Simulation summary

[LAK on r2SCAN geometries] a-InGaZnO₄ (cooling rate 3 K/ps), O atom (bonded to 1 In, 1 Ga and 1 Zn; to 1 In, 1 Ga and 2 Zn without the defect; 3.59 Å from the defect) at interstitial H (charge -1; as a hydroxyl; nearest metals Ga at 2.4 Å, Zn at 2.6 Å, Ga at 2.6 Å, In at 2.7 Å and In at 2.9 Å) (remark: such values missed their lab check; a learned potential made the glass; metals trap two of the electrons, and in HSE06 such forms are almost never as stable as charge +1; includes a lasting rearrangement of the glass): C_Q(¹⁷O) = 3.80 MHz